First-principles data

According to GGA-PBEsol, a neutral vacancy on the Ti sublattice (15-fold site) in Ti3GeN (space group Cmcm) (vs. pure elements, 30 atoms/cell) has a formation energy of 3.51 eV. According to GGA-PBEsol, a neutral vacancy on the Ti sublattice (12-fold site) in WTi (space group R3) (32-atom supercell, W-rich conditions) has a formation energy of 2.83 eV. According to r2SCAN meta-GGA, a neutral interstitial O atom in AgNa2Cl3 (space group I4/mmm) (vs. pure elements, 30 atoms/cell) has a formation energy of 1.31 eV. At the SCAN level, a neutral Sb vacancy (5-fold site) in Hf2SnSb3 (space group P-4m2) (24-atom cell, from the pure elements) (remark: doubtful: it includes the strain energy of another functional's geometry) shows a formation energy of 2.69 eV. According to PET-OMat-S (machine-learned potential), a neutral vacancy on the Zr sublattice (site 2 of 2) in Pd12Zr3Mg (space group P4/mmm) (vs. pure elements, 32 atoms/cell) has a formation energy of 4.66 eV. According to TM, a neutral vacancy on the Au sublattice (site 1 of 3) in Au4Sr2Ge3As (space group P-4m2) (vs. pure elements, 30 atoms/cell) (remark: doubtful: it includes the strain energy of another functional's geometry) has a formation energy of 1.30 eV. According to PET-MAD-S 1.6 (machine-learned potential), a neutral Zn-on-Mg antisite (4-fold site) in Al4Zn4Mg5 (space group P-1) (vs. pure elements, 26 atoms/cell) has a formation energy of 0.07 eV. At the PET-OMat-S (machine-learned potential) level, a neutral P-on-Al antisite (site 4 of 4) in Ga2Al4N5P (space group P3m1) (36-atom cell, from the pure elements) shows a formation energy of 5.49 eV. According to r²SCAN+rVV10, a neutral vacancy on the Zn sublattice in ZnCa2BaSe4 (space group Cmcm) (vs. pure elements, 32 atoms/cell) has a formation energy of 3.50 eV. According to PET-OMAD-S (machine-learned potential), a neutral vacancy on the Au sublattice in Zn2AuCaGe (space group I4mm) (vs. pure elements, 25 atoms/cell) has a formation energy of 1.68 eV. According to optB88-vdW, a neutral vacancy on the O sublattice (next to 3 Mg and 1 Sn) in Sn2ZnMg3O8 (space group Imm2) (vs. pure elements, 28 atoms/cell) (remark: doubtful: it includes the strain energy of another functional's geometry) has a formation energy of 5.06 eV. According to SCAN+rVV10, a neutral Al vacancy (site 2 of 2) in Ti8Al4C3N (space group P2/m) (32-atom cell, from the pure elements) (remark: doubtful: it includes the strain energy of another functional's geometry) has a formation energy of 3.42 eV.